DFT results

Crystal & Space group & System & Theory & Remark & Result \\
\hline
InP & F$\bar{4}$3m & under [110] uniaxial compressive stress & r2SCAN & - & dilatation ΔV/V$_0$ at an applied compressive strain of 12% -6.6 % \\
CoSi$_2$ & Fm$\bar{3}$m & fluorite phase, constant 2 GPa hydrostatic tensile prestress, uniaxial tension along [100] with all other stresses relaxed, stress and strain measured from the prestressed state & r2SCAN & run without spin, though a magnetic state lies lower at the highest stress; past the first instability in r2SCAN & volume change at 15% tensile strain 4.2 %; volume change at 17.5% tensile strain 5.0 %; volume change at 20% tensile strain 6.0 %; volume change at 22.5% tensile strain 7.1 %; volume change at 25% tensile strain 8.3 %; volume change at 27.5% tensile strain 9.6 % \\
Si & Fd$\bar{3}$m & ordered alloy with carbon at a site fraction x = 1/32 on the silicon sublattice, cell formula Si$_{31}$C, SG I$\bar{4}$3m, charge 0, shear plane (111), shear direction [11$\bar{2}$], other σ$_{ij}$ = 0 & r2SCAN & - & volumetric strain at a shear strain of 1.4% 0.0 %; volumetric strain at a shear strain of 3.5% 0.0 %; volumetric strain at a shear strain of 7% -0.1 %; volumetric strain at a shear strain of 10.5% -0.3 %; volumetric strain at a shear strain of 14% -0.6 %; volumetric strain at a shear strain of 17.5% -1.1 % \\
Ge & Fd-3m & in tension along [211], other stresses relaxed & r2SCAN & - & volume change at 1% tensile strain 0.6 %; volume change at 2.5% tensile strain 1.6 %; volume change at 5% tensile strain 3.3 %; volume change at 7.5% tensile strain 5.1 %; volume change at 10% tensile strain 6.8 %; volume change at 12.5% tensile strain 8.5 % \\
WSi2 & I4/mmm & C11b structure, in shear on (011) along [100], other stresses relaxed & r2SCAN & - & volumetric strain at a shear strain of 1.4% 0.0 %; volumetric strain at a shear strain of 3.5% 0.1 %; volumetric strain at a shear strain of 7% 0.5 %; volumetric strain at a shear strain of 10.5% 1.2 %; volumetric strain at a shear strain of 14% 2.1 % \\
Ru & P63/mmc & in shear on (10-10) along [-12-10], other stresses relaxed & r2SCAN & past the first instability in r2SCAN & volumetric strain at a shear strain of 14% 1.2 %; volumetric strain at a shear strain of 17.5% 1.8 %; volumetric strain at a shear strain of 19.2% 2.1 %; volumetric strain at a shear strain of 21% 2.4 % \\
TiAl & P4/mmm & L10 structure, in tension along [001], other stresses relaxed & r2SCAN & - & volume change at 15% tensile strain 6.4 %; volume change at 17.5% tensile strain 8.1 % \\
Al$_2$O$_3$ & R$\bar{3}$c & corundum structure, equibiaxial tensile strain in the (10$\bar{1}$0) plane, out-of-plane stress relaxed & r2SCAN & past the first instability in r2SCAN & change in volume when biaxially strained by 12% 20.7 % \\